{"formula": "AlSb", "sg": "F-43m", "case": "Ge on Al's site at the Sb core of the 30° Shockley partial, Burgers vector 1/6⟨112⟩, line along ⟨110⟩, glide plane (111), core structure: glide set, with its core atoms paired along the line, one defect per 17.5 Å of line", "xc": "r²SCAN", "remark": "not checked against measurements", "+1/0 charge-state transition energy in the bulk crystal, away from the dislocation, referenced to the bulk valence band edge [eV]": 0.94, "0/-1 charge-state transition energy in the bulk crystal, away from the dislocation, referenced to the bulk valence band edge [eV]": 1.29}
{"formula": "bond scission in Ti(CH₃)Cl₃* giving TiCl₃* and CH₃* on the Al-terminated (110) facet of Al₃Ti bearing 17.1 Al adatoms per nm²", "case": "surface cell area 1.4 nm²", "xc": "harmonic transition-state theory on RPBE//rev-vdW-DF2", "remark": "the path may rise further; only an estimate, as no saddle converged; may be too fast, as any rise to the separated fragments isn't counted", "base-10 logarithm of the reactive sticking coefficient at 300 °C": -8.6}